Calculated properties

MgVO₂ (P2/c, No. 13) by HSE06 → calculated least direct gap 3.38 eV
SrY₂Ga₂O₅S₂ (I4/mmm, No. 139), start: r²SCAN by GW (G0W0 from r2SCAN) → calculated band gap 4.12 eV
hcp Ir, (0001) surface plane by r2SCAN → work function 5.62 eV; vs observed: Ir (Fm-3m): work function 5.3 eV (polycrystal, Richardson value with fitted prefactor, thermionic emission)
Li7Ga9S16 (P1) by r2SCAN+rVV10 → bulk modulus 45 GPa